Simulation summary

Mg at the [0001]-tilt Σ7 (21-30) symmetric grain boundary in hcp Ru, solute in place of Ru, solute density per area 3.28 nm⁻²; r2SCAN + Landauer transport (remark: this method missed its lab check on pure metals' clean boundaries; may not be converged); change in specific resistance relative to the clean grain boundary: 0.269 fΩ m²; specific resistance: 0.845 fΩ m²; average electron reflection coefficient: 55.3 %; Landauer conductance per unit area: 0.6545 ×10¹⁵ S/m²
interstitial C at the asymmetric 52.2° grain boundary (3 -4 0)/(2 -11 10) (Σ75) in bcc Mo, site ranked 72 of 140 from the most stable by a learned potential, 0.67 solute atoms per nm²; PBEsol + Landauer transport (remark: the same calculation in r2SCAN missed its lab check on pure metals' clean boundaries); change in specific resistance relative to the clean grain boundary: 0.004 fΩ m²; specific resistance: 0.910 fΩ m²; average electron reflection coefficient, incident from the (3 -4 0) grain: 52.9 %; average electron reflection coefficient, incident from the (2 -11 10) grain: 52.2 %; Landauer conductance per unit area: 0.5773 ×10¹⁵ S/m²
C at the Σ11 (113)[1-10] symmetric tilt grain boundary in fcc Cu, interstitial, 3.14 solute atoms per nm²; PBEsol + Landauer transport (remark: the same calculation in r2SCAN missed its lab check on pure metals' clean boundaries); change in specific resistance relative to the clean grain boundary: 0.373 fΩ m²; specific resistance: 0.438 fΩ m²; average electron reflection coefficient: 33.2 %; Landauer conductance per unit area: 0.7580 ×10¹⁵ S/m²